At the r2SCAN level, the SnS-type SnTe monolayer (under -2% biaxial strain, relaxed from a polar initial structure) (remark: not checked against measurements) shows a lattice constant along the armchair axis of 4.596 Å, a lattice constant along the zigzag axis of 4.415 Å, a thickness between its outer atomic planes of 3.08 Å, a polar displacement of the metals along the armchair axis of 0.192 Å, an in-plane 2D polarization of 215 pC/m and an effective charge of a metal atom over its polar displacement of 7.1 e.